DFT results

Be2Cd2HgSe5 [No. 160] / DFT-PBEsol / lowest optical phonon at the zone centre (negative if imaginary) 16.39 cm⁻¹
Rh2FeAl [No. 123] / AM05 / density of states within about 0.2 eV of the Fermi level 0.748 states/eV per atom / mean Fermi velocity 2.432 10⁵ m/s / spin polarisation near the Fermi level -76.38 % / largest spin moment on one atom 3.171 μB
Mg3ZnSe4 [I-42m] / DFT-r2SCAN / volume 25.4 Å³ per atom
Li2AuAs [No. 63] / DFT-PBEsol / volume 17.0 Å³ per atom
Be2CdSe3 [No. 9] / DFT-HSE06 / formation energy -0.83 eV per atom
AlIn3P3As [No. 6] / DFT-HSE06 / calculated band gap 1.62 eV
RbIrSe2 [No. 166] / DFT-HSE06 (remark: without LO-TO splitting) / highest zone-center phonon 227 cm⁻¹
CsTlIn2Br4 [P2/m], on the lattice of CsTlIn2I4 / DFT-r2SCAN / calculated smallest direct gap 2.940 eV